According to r2SCAN+rVV10, Pca2₁ ZrO2 with 12.5% Sc on cation sites and 6.25% F on anion sites (stress-free, one Zr28Sc4O60F4 SQS, homogeneous ferroelectric reversal, oxygen shifting across the cation planes via the Pbcm phase) has a V_TS per cation of 33.19 Å^3 and a calculated band-gap energy (at the transition state) of 4.5 eV.